| Crystal | Space group | Functional | Largest normal-mode wavenumber at the simulation cell's Brillouin-zone center [cm^-1] |
|---|---|---|---|
| tetragonal VLaO4 | I4_1/amd, No. 141 | GGA-PBEsol | 868.3 |